{"compound": "amorphous TiO2", "system": "Cr on Ti's site, mean over sites", "method": "HSE06", "remark": "this method failed its lab check; a learned potential made the glass; the carrier often lies away from the defect", "transition level above valence band (-1/-2) [eV]": 3.69, "transition level below conduction band (-1/-2) [eV]": 0.55}
{"compound": "a-SiO2", "system": "Bi(Si), mean over sites", "method": "HSE06", "remark": "this method failed its lab check; a learned potential made the glass; HSE06 spreads holes too much in silica; often metastable", "transition level above valence band (-1/-2) [eV]": 7.65, "transition level below conduction band (-1/-2) [eV]": -0.15}
{"compound": "a-ZrSiO4", "system": "Hf(Zr), mean over sites", "method": "HSE06", "remark": "this method failed its lab check; a learned potential made the glass; the carrier often lies away from the defect", "transition level above valence band (0/-1) [eV]": 5.07, "transition level below conduction band (0/-1) [eV]": 0.50}
{"compound": "amorphous SrTiO3", "system": "interstitial Na, mean over sites", "method": "HSE06", "remark": "this method failed its lab check; a learned potential made the glass; the carrier often lies away from the defect", "transition level above valence band (+1/0) [eV]": 3.88, "transition level below conduction band (+1/0) [eV]": 0.93}